At the GW (G0W0 from r²SCAN) level, wurtzite gallium arsenide shows a calculated smallest direct band-gap energy E_g,dir of 1.45 eV, a QP weight at the VBM of 0.78, a renormalisation factor Z at the conduction-band minimum of 0.79, a bandgap calculated with spin–orbit coupling (SOC) of 1.35 eV and a calculated SOC-corrected minimum direct gap of 1.35 eV. Measurements on GaAs (sphalerite, F-43m) find a band gap of 1.42 eV (298 K). Measurements on GaAs (zincblende, F-43m) find a band gap of 1.43 eV.

According to r²SCAN shifted to the HSE06 gap, Ca3Cu2Si4O14 (C2/c) has a refractive index in the long-wavelength limit of 1.90, an ε_inf of 3.62, a refractive index at 589 nm of 2.02, a static electronic birefringence of 0.166, a birefringence value (Δn) at λ = 589 nm of 0.240 and a threshold energy for direct absorption of 1 per micrometer of 2.40 eV.